r2SCAN+rVV10 gives the reaction O-Fe(iPr-amd)* + NH3 → O-Fe(NH2)* + HiPr-amd (co-reactant's ligand exchange; following O-H* + Fe(iPr-amd)2 → O-Fe(iPr-amd)* + HiPr-amd; the grafted Fe is bonded to one O and one OH of the surface; iPr-amd = N,N'-diisopropylacetamidinato) on α-cristobalite SiO2(101) with 4.9 single Si-OH groups per nm² (surface cell area 1.63 nm²) a d(H–N) at the TS (bond formed) of 1.23 Å, a d(Fe–N) at the TS (bond formed) of 2.00 Å, a TS bond length of the N–H bond that is cleaved of 1.38 Å, a R(Fe-N) in the transition-state geometry, shorter of the two bonds broken of 2.06 Å, a TS bond length of the longer of the two Fe–N bonds that are cleaved of 2.77 Å and a lower-bound estimate of the transition structure's imaginary frequency of 964 cm⁻¹.